formula	case	theory	remark	Hf 4f7/2 core-electron binding energy (CEBE) from the adsorbate-free substrate's vacuum level on a scale anchored to one measured line [eV]
amorphous HfO₂ surface with OH at an areal density of 6.7 nm⁻²	surface Hf atom (bonded to 7 O; 2.5 Å below the adsorbate-free surface's top heavy atom) beside intact adsorbed ZrCp(NMe2)3, coverage 0.84 × 10¹⁴ cm⁻²	HSE06 ΔSCF on r²SCAN+rVV10 geometries	its lab check passed, but had no case like this; one small patch, and a learned potential made the glass; its calibration, in a metal, may not carry over; a bond of the surface opens; less sure for a transition metal in a compound	21.17